PBE gives rhombohedral InAlO3 [R32, #155] an electron effective mass of 0.25 m₀.